Relaxed structures from a DFT study of the gas-phase ligand exchange AlF3 + SnCl4 → AlClF2 + SnCl3F

They can include metastable forms and fragments. Learned potentials proposed many of the starting structures.

The products' complex (1 Al, 4 Cl, 3 F and 1 Sn atoms, singlet), relaxed in ωB97X-D3(BJ):
9
pbc="F F F"
Al -0.533 -1.351 0.902
F -2.09 -1.858 0.776
F -0.519 0.448 0.988
F 0.199 -1.109 -0.669
Sn 0.371 1.091 -0.776
Cl 2.605 0.743 -0.839
Cl -0.934 0.939 -2.618
Cl 0.78 -2.144 2.295
Cl 0.121 3.241 -0.059

An intermediate (1 Al, 4 Cl, 3 F and 1 Sn atoms, singlet), relaxed in ωB97X-D3(BJ):
9
pbc="F F F"
Al 0.951 0.713 1.425
F 0.555 2.219 1.946
F 2.029 -0.219 2.24
F 1.084 0.59 -0.285
Sn -0.718 -0.548 -1.134
Cl -1.115 1.427 -2.171
Cl -2.667 -1.718 -1.449
Cl 0.883 -1.984 -1.844
Cl -1.003 -0.481 1.273
